{"compound": "(001) Pd4 Sc5 Si6 surface", "space_group": "Immm", "system": "Sc-terminated, with 2 Pd beneath", "method": "DFT (r2SCAN)", "tensile surface stress averaged over directions [N/m]": 2.1}
{"compound": "chalcopyrite BeSiAs2", "space_group": "I-42d", "system": "(101) surface, ending in half a plane of As over Be", "method": "DFT (r2SCAN)", "surface energy [J/m2]": 1.17}
{"compound": "(10-10) B1 Sn3 Zr5 surface", "space_group": "P63/mcm", "system": "Sn-terminated, with Zr beneath", "method": "DFT (r2SCAN)", "work function [eV]": 4.33}
{"compound": "(10-14) Ge1 Sn1 Te2 surface", "space_group": "R-3m", "system": "Ge1 Sn1 Te2-terminated, with Ge1 Sn1 Te2 beneath, from the bulk band edges", "method": "r2SCAN+rVV10", "ionization potential [eV]": 4.05}
{"compound": "(100) Ba2 Nb1 O6 Tm1 surface", "space_group": "Fm-3m", "system": "O-terminated, with 2 Ba beneath and, on the other side, TmNbO4-terminated, with O beneath", "method": "DFT (r2SCAN)", "mean surface energy [J/m²]": 1.13, "filled surface states above valence top [eV]": 0.73, "empty surface states below conduction bottom [eV]": 0.17, "mean tensile surface stress averaged over directions [N/m]": 1.7}
{"compound": "Fe3Rh4Zn", "space_group": "R-3m", "system": "(11-20) surface, ending in Fe3Rh4Zn over Fe3Rh4Zn", "method": "DFT (r2SCAN)", "moment within spheres of topmost atoms (Rh) [μB]": 0.86, "moment within spheres of topmost atoms (Fe) [μB]": 3.45}
{"compound": "Bi2 Mg1 O4", "space_group": "C2/m", "system": "missing bismuth atom (V_Bi)", "method": "r2SCAN with HSE06 band edges", "unpaired electrons (charge -3)": 0.00}
{"compound": "Gd2 O7 V2", "space_group": "Fd-3m", "method": "DFT (r2SCAN)", "magnetic moment [μB/atom]": 0.82}
{"compound": "Cu1 F1 S1 Sr1", "space_group": "P4/nmm", "method": "DFT (r2SCAN)", "formation energy [eV/atom]": -2.31}
{"compound": "Ga1 In1 O4 Zn1", "space_group": "P2/m", "system": "vacancy–tin defect pair (V_In–Sn_In), an ordered alloy", "method": "hybrid DFT (HSE06)", "remark": "Sn_In–v_In(+2) can rearrange into a lower defect; the host may rearrange around Sn_In–v_In(+2); a lower state of Sn_In–v_In(+2) may be missing; the host may rearrange around v_In(0)", "binding energy (positive if they attract) (Sn_In(+1) + v_In(0) + h⁺ → Sn_In–v_In(+2)) [eV]": 0.77}
{"compound": "FexSc1−xF3 (x = 0.25)", "space_group": "R-3c", "system": "random alloy", "method": "r2SCAN+U", "mean nearest neighbour distances (Fe–F) [Å]": 1.94, "mean nearest neighbour distances (Sc–F) [Å]": 2.01}
{"compound": "NixZn1−xTiO3 (x = 0.875)", "space_group": "R-3", "system": "random alloy", "method": "r2SCAN+U", "formation energy [eV/atom]": -2.50}